formula & space group & case & method & remark & result \\
\hline
NASICON-type CsZr₂(PO₄)₃ & - & - & r²SCAN & - & max. phonon frequency 1217 cm-1; centroid of the phonon DOS 470 cm-1; Debye temperature θD from the average phonon frequency 901 K; largest gap in the phonon spectrum 350 cm-1; vibrational zero-point energy 87.3 meV per atom; heat capacity per unit mass at constant volume and 298 K 0.500 J/g·K \\
K2PdC2 & P-3m1 & electrons & HSE06 with spin–orbit coupling & - & (PF/τ)_max (300 K) 9.7 ×10¹⁰ W/(m K² s); (PF/τ)_max (600 K) 26 ×10¹⁰ W/(m K² s); (PF/τ)_max (900 K) 44 ×10¹⁰ W/(m K² s) \\
NH4ZnBP2O8 & P-1 & - & r²SCAN & - & max. phonon frequency 3434 cm-1; zone-center wavenumber νLO of the highest longitudinal mode 3434 cm-1; centroid of the phonon DOS 840 cm-1; Debye temperature θD from the average phonon frequency 1611 K; largest gap in the phonon spectrum 1412 cm-1; vibrational zero-point energy 156.2 meV per atom \\
Zn3Te2Se & Cc & - & r²SCAN+rVV10 & without LO-TO splitting & top zone-centre optical mode 211 cm-1 \\